## ZrO2:La (Pca2₁, 6.25% cation-site substitution, 1.56% of O sites vacant for charge balance), polar-phase (001) in-plane lattice, ε_∥ = -3%, this phase in its lowest-energy epitaxial orientation, single quasirandom Zr30La2O63 supercell
DFT (PBEsol) results
remark: not checked against measurements
energy relative to the polar Pca21 film: -53.1 meV per formula unit

## antipolar orthorhombic (Pbca) HfO2 with La on 12.5% of the cation sites and compensating vacancies on 3.12% of the O sites, clamped to the polar phase's (001) plane at +2% biaxial strain, in its own lowest orientation, one quasi-random Hf28La4O62 cell
DFT (LDA) results
remark: not checked against measurements; the polar phase is strongly distorted
energy relative to the polar Pca21 film: -15.9 meV per formula unit

## tetragonal (P42/nmc) phase of HfO2 doped with Al on 12.5% of cation sites, with 3.12% of the O sites vacant for charge compensation, polar-phase (001) in-plane lattice, ε_∥ = +2%, this phase in its lowest-energy epitaxial orientation, single quasirandom Hf28Al4O62 supercell
r2SCAN+rVV10 results
remark: this method missed its lab check; a more distorted form of the stress-free polar phase is lower; the tetragonal cell is distorted, and is tetragonal only on average
energy relative to the polar Pca21 film: -57.3 meV per formula unit

## polar orthorhombic (Pca21) Hf0.5Zr0.5O2 with Sn on 6.25% of the cation sites, clamped to the polar phase's (111) plane at +2% biaxial strain, in its own lowest orientation, one quasi-random Hf15Zr15Sn2O64 cell
DFT (PBEsol) results
remark: not checked against measurements
energy relative to the polar Pca21 film: 0.0 meV per formula unit

## HfO2:Y (Pca2₁, 6.25% cation-site substitution, 1.56% of O sites vacant for charge balance), polar-phase (111) in-plane lattice, ε_∥ = -2%, this phase in its lowest-energy epitaxial orientation, single quasirandom Hf30Y2O63 supercell
r2SCAN+rVV10 results
remark: not checked against measurements
energy relative to the polar Pca21 film: -0.6 meV per formula unit

## HfO2, tetragonal, S.G. P42/nmc, 12.5% of cation sites occupied by Ti, polar-phase (111) in-plane lattice, ε_∥ = -2%, this phase in its lowest-energy epitaxial orientation, single quasirandom Hf28Ti4O64 supercell
r2SCAN+rVV10 results
remark: this method missed its lab check; the tetragonal cell is distorted, and is tetragonal only on average
energy relative to the polar Pca21 film: 11.8 meV per formula unit

## P21/c Hf0.5Zr0.5O2 with 3.12% of the cations replaced by Sr, charge-balanced by O vacancies at 1.56% site concentration, polar-phase (001) in-plane lattice, ε_∥ = +1%, this phase in its lowest-energy epitaxial orientation, single quasirandom Zr16Hf15SrO63 supercell
DFT (r2SCAN) results
remark: not checked against measurements
energy relative to the polar Pca21 film: -37.3 meV per formula unit

## polar orthorhombic (Pca21) ZrO2 with Ti on 12.5% of the cation sites, clamped to the polar phase's (111) plane at -2% biaxial strain, in its own lowest orientation, one quasi-random Zr28Ti4O64 cell
DFT (r2SCAN) results
remark: not checked against measurements
energy relative to the polar Pca21 film: -0.5 meV per formula unit